the gas-phase insertion CoCl2 + SiF2 → Co(SiClF2)Cl by transition-state theory with Eckart tunneling on CCSD(T)//ωB97X-D3(BJ) (remark: the same calculation in ωB97M-V missed its lab check on rates; in ωB97M-V at 300 °C it's limited by collisions, so only an upper bound; overstated, as the saddle lies below the reactants; may be far slower at low pressure; its basis overbinds saddles with such heavy atoms, so the barrier is probably too low) -> base-10 logarithm of the limiting high-pressure rate constant k∞ in cm³ molecule⁻¹ s⁻¹ at 100 °C -9.5, base-10 logarithm of the limiting high-pressure rate constant k∞ in cm³ molecule⁻¹ s⁻¹ at 200 °C -9.4, base-10 logarithm of the limiting high-pressure rate constant k∞ in cm³ molecule⁻¹ s⁻¹ at 300 °C -9.4, base-10 logarithm of the limiting high-pressure rate constant k∞ in cm³ molecule⁻¹ s⁻¹ at 400 °C -9.4
gas-phase protolysis Ti(NH2)CpCl2 + NH3 → Ti(NH2)2CpCl + HCl by transition-state theory with Eckart tunneling on PBE0-D3(BJ)//ωB97X-D3(BJ) (remark: the same calculation in ωB97M-V missed its lab check on rates) -> base-10 logarithm of the limiting high-pressure rate constant k∞ in cm³ molecule⁻¹ s⁻¹ at 100 °C -22.8, base-10 logarithm of the limiting high-pressure rate constant k∞ in cm³ molecule⁻¹ s⁻¹ at 200 °C -20.6, base-10 logarithm of the limiting high-pressure rate constant k∞ in cm³ molecule⁻¹ s⁻¹ at 300 °C -19.3, base-10 logarithm of the limiting high-pressure rate constant k∞ in cm³ molecule⁻¹ s⁻¹ at 400 °C -18.3